DFT results

Formula  Space group  Case  expt.  Theory  Remark  Result
Ti8RhCu3  P4/mmm  -  -  PBEsol+DMFT at 600 K with a fixed double counting, paramagnetic  -  paramagnet's gap by DMFT 0.0 eV; mass enhancement by DMFT 1.14; electronic heat capacity coefficient γ by DMFT, per formula unit 14.2 mJ/(mol K²); instantaneous local moment by DMFT 1.67 μB; lasting local moment by DMFT 0.08 μB
CaSn4Te5  I4/mmm  -  -  r2SCAN+rVV10  -  formation energy -0.60 eV/atom
ZrNb3C4  R-3m  -  -  a learned potential, quasi-harmonic to first order, on a structure that the potential relaxed and DFT didn't  -  mean linear thermal expansion at 300 K by a learned potential 5.7 10⁻⁶/K; mean linear thermal expansion from 300 to 1000 K by a learned potential 6.8 10⁻⁶/K; mean Grüneisen parameter at 300 K by a learned potential 1.89; thermal pressure coefficient at 300 K by a learned potential 5.01 MPa/K; thermal expansion along a at 300 K by a learned potential 5.8 10⁻⁶/K; thermal expansion along b at 300 K by a learned potential 5.8 10⁻⁶/K
claudetite (As2O3)  -  -  band gap 4.0 eV (monoclinic)  HSE06  -  calculated least direct gap 5.23 eV
Th6Mn23  Fm-3m  -  -  r2SCAN  -  shear modulus 52 GPa; Young's modulus 125 GPa
TlNbO4  P2/c  -  -  r2SCAN  -  formation energy -2.04 eV/atom
HfCoSi (201) surface  Pnma  -  -  r2SCAN  -  surface energy 2.40 J/m2
cristobalite-type BPO4  I-4  -  density 2.81 g/cm³  r2SCAN+rVV10  -  density 2.85 g/cm³; energy above competing phases -182 meV/atom; cohesive energy 6.06 eV/atom
NaBiO2  C2/c  -  -  AFQMC on cohesion (with the RPA's size correction)  -  cohesive energy by AFQMC 3.763 eV per atom; share of the cohesive energy that comes from correlation 58 %
La3NiAlS7  P63  -  -  HSE06  -  calculated band gap 2.97 eV
Sr2Cu6As5 (001) surface  I4/mmm  -  -  r2SCAN  -  surface energy 0.70 J/m2
SrCaSn (201) surface  Pnma  -  -  r2SCAN  -  surface energy 0.73 J/m2
YNiC  P42/mmc  compare: mixture  -  LDA against the same mixture relaxed again  -  energy in LDA above the mixture of its competing phases -8 meV per atom
ZrSn2Se4  Pbam  spin polarisation off  -  r2SCAN+rVV10  -  density 5.10 g/cm³; cohesive energy 4.27 eV/atom
RbCu4S3  P4/mmm  (001) surface  -  r2SCAN  -  surface energy 0.37 J/m2
Fe2Cd (111) surface  Fd-3m  -  -  r2SCAN  -  work function 3.92 eV
CdCrO(PO4)  C2/c  -  -  HSE06  -  calculated least direct gap 3.83 eV; density 5.04 g/cm³; energy above competing phases 39 meV/atom
Rb4As2S5  Cc  (001) surface  -  r2SCAN  perhaps lowered by a distortion  surface energy 0.21 J/m2
DyAl3  P63/mmc  -  -  r2SCAN, harmonic  -  lowest optical phonon at Γ (negative if imaginary) by r2SCAN 95 cm⁻¹; highest phonon at Γ without the LO shift by r2SCAN 309 cm⁻¹; lowest phonon among the waves that double the cell (negative if imaginary) by r2SCAN 63 cm⁻¹; most imaginary phonon (negative, or 0 if there is none) by r2SCAN 0 cm⁻¹; top of the phonon spectrum by r2SCAN 309 cm⁻¹; mean phonon frequency by r2SCAN 209 cm⁻¹
CoZnGa  Pmmm  -  -  r2SCAN  -  formation energy -0.14 eV/atom
CrO(PO4)  Pnma  -  -  HSE06+D3  -  calculated band gap 3.40 eV
Na2SiO3  Cmc21  -  density 2.61 g/cm³ (orthorhombic, 293 K)  r2SCAN  -  density 2.65 g/cm³; energy above competing phases -46 meV/atom; cohesive energy 5.11 eV/atom
TiB  Pnma  -  band gap 0 eV (a metal, no gap)  r2SCAN  -  calculated band gap 0.00 eV
ZrMn4P2  P42/mnm  -  -  r2SCAN  -  formation energy -0.69 eV/atom
MnCuGa (0001) surface  P63/mmc  -  -  r2SCAN  -  work function 3.74 eV
InAl2N3 (100) surface  Cmc21  -  -  r2SCAN  -  surface energy 1.94 J/m2
LuNiO3 perovskite  P21/c  -  ordered moment 1.4 μB (monoclinic P21/n, for Ni, larger-moment Ni site, charge-ordered)  HSE06  -  largest atomic moment 1.62 μB; magnetisation 0.23 T; lead of parallel spins over the best other order 4 meV per magnetic atom
CaSnF6  Fm-3m  -  -  AFQMC on the volume (with the RPA's size correction)  -  volume by AFQMC 18.52 Å³ per atom; correction by AFQMC to the volume -0.1 %; bulk modulus by AFQMC 61.2 GPa
ThAgPO  P4/nmm  -  -  r2SCAN  -  formation energy -2.07 eV/atom
Rh2Ge3 (11-20) surface  R-3c  -  -  r2SCAN  -  surface energy 0.94 J/m2
half-Heusler PrPdBi (110) surface  -  -  -  r2SCAN  -  surface energy 1.05 J/m2
Mg2Rh3Si  R-3m  -  -  r2SCAN  -  shear modulus 68 GPa; Young's modulus 178 GPa